crystal	symmetry	case	method	remark	surface energy σ [J/m²]
ThCoC₂	Amm2	(211) slab, without spin polarization	r2SCAN	-	1.88
Mg₂Cd₂Te₃Se	C2	(101) slab	r2SCAN+rVV10	-	0.44
Zr5N2	C2/c	(310) surface	r2SCAN	-	2.02
La₂Zn₂O₅	Cc	(021) slab	r2SCAN	-	0.95
Fe₅Ni₂ZnSb₁₆	P2/m	(101̄) slab	r2SCAN	-	0.78
In3GeO6	R-3	(12-32) surface	r2SCAN	-	0.68
CsCl-type LiPd	-	(100) slab	PBEsol	-	1.33
Ga₂₄Si₅CO₄₈	P2/m	(001) slab	r2SCAN	may be polar	1.31
NbNi₂B₂	Pmmn	(111) slab	r2SCAN	-	2.26
La2AgN	Cmcm	(011) surface	r2SCAN	-	0.85
tin disulfide	Fd3̄m	(111) slab	r2SCAN	-	0.39
CsNa3Li12Ge4O16	I4/m	(001) surface, another cut	r2SCAN	may be polar	1.67